First-principles data

orthorhombic TaWBC in Cmcm by DFT-PBEsol → total magnetic moment per atom 0.00 μB per atom
tetragonal Pt5AlSi in P4/mmm by DFT-r2SCAN → total magnetic moment per atom 0.00 μB per atom
orthorhombic GdFeSc30Te16Se32 in Fmm2 by r2SCAN+rVV10 (remark: the magnetic order is undecided) → total magnetic moment per atom 0.15 μB per atom
orthorhombic SrAu2SnSe4 in C222_1, (0 0 1) surface plane by DFT-r2SCAN → surface energy per unit area 0.30 J/m^2
monoclinic V2W4O17 in C2/m by r2SCANh → computed lowest direct bandgap 3.06 eV, mass per unit volume 5.81 g/cc, formation energy ΔEcp relative to the most competing phases 77 meV per atom
Bi14SnTcAs8S12 in Pm by DFT-r2SCAN → shear modulus G 18 GPa, tensile modulus 43 GPa
Pd3CuS in Cc, (101) surface by RPBE → ΔE_H (RPBE) -0.47 eV
Co6Pt2Si in Cmcm by DFT-r2SCAN → total magnetic moment per atom 1.26 μB per atom
cubic Ba2HfSnO6 in Fm-3m by r2SCAN+rVV10 → mean atomic volume 14.2 A^3/atom
orthorhombic KSnCl3 in Pnma by G₀W₀@r2SCAN (with r2SCAN's spin-orbit coupling added) → computed min. direct gap (G0W0, incl. SOC) 3.12 eV, computed G₀W₀+SOC gap difference Eg(direct) − Eg(fundamental) 0.00 eV
CdTe by r2SCAN+rVV10 → formation enthalpy -0.52 eV/atom; vs measured: formation enthalpy -100.8 kJ/mol, or -0.5224 eV/atom (cubic, 298 K)
CaLaSbO in P4/nmm by r2SCAN+rVV10 → mean atomic volume 24.4 A^3/atom
orthorhombic NbW2B in Cmcm, (1 5 1) surface plane by DFT-PBEsol → WF 4.07 eV
tetragonal Nb4O5 in P4_2/nmc, (2 0 1) surface plane by r2SCAN+rVV10 → surface energy per unit area 1.78 J/m^2
hexagonal BaHfSi3S9 in P-6c2 by DFT-r2SCAN → formation enthalpy -1.15 eV/atom
tetragonal BiScO4 in I4_1md, (1 0 0) surface plane by DFT-r2SCAN → E_ads(H) on an anion -2.36 eV
hexagonal ScAlO3 in P6_3/mmc by DFT-r2SCAN → total magnetic moment per atom 0.00 μB per atom
trigonal HgAs2O6 in P-31m by r2SCAN+D4 → formation enthalpy -1.19 eV/atom
CaF2 in Pnma by DFT-HSE06 → computed electronic band gap 10.14 eV; vs measured: CaF2 (Fm-3m): band gap 12.0 eV (298 K)
TiCu2Al2Si3P8 in P-4 by DFT-r2SCAN → computed electronic band gap 0.72 eV
cubic Ca6MnO8 in Fm-3m by DFT-HSE06 → computed electronic band gap 3.89 eV
trigonal Bi2Pt3Te4 in P-3m1 by r2SCAN+D4 → mean atomic volume 25.6 A^3/atom
monoclinic AgAu2 in P2/m, NM calculation by DFT-r2SCAN → formation enthalpy -0.06 eV/atom
Mg7Ni4V4O17 in P-1 by DFT-HSE06 → computed electronic band gap 3.05 eV
orthorhombic Nb6Ir2B9 in Fmmm by DFT-r2SCAN → mean atomic volume 10.7 A^3/atom
monoclinic ScMoGaGe3 in C2 by DFT-r2SCAN → total magnetic moment per atom 0.00 μB per atom
rhombohedral Mn2FeCo3Si2 in R3m by DFT-r2SCAN → total magnetic moment per atom 1.12 μB per atom
GdY17Ga6O36 in Cm, (11-1) surface by DFT-r2SCAN → surface energy per unit area 0.93 J/m^2
trigonal GaTaW8Se3S15 in P3m1 by r2SCAN+rVV10 → computed electronic band gap 1.42 eV
monoclinic InHf3S6 in Cm, (0 0 1) surface plane by r2SCAN+rVV10 → surface energy per unit area 0.16 J/m^2
cubic Cs3NaSe in Pm-3m by G₀W₀@r2SCAN (with r2SCAN's spin-orbit coupling added) → computed min. direct gap (G0W0, incl. SOC) 1.32 eV, computed G₀W₀+SOC gap difference Eg(direct) − Eg(fundamental) 0.20 eV
monoclinic Mg5Co2Ti7N14 in C2/m, (1 0 0) surface plane, slab: large by DFT-r2SCAN → energy of hydrogen adsorption with the regularized-restored SCAN (r²SCAN) functional -0.56 eV, OH adsorption energy (r2SCAN) 0.10 eV, atomic hydrogen adsorption energy minus OH adsorption energy from the r²SCAN meta-GGA -0.66 eV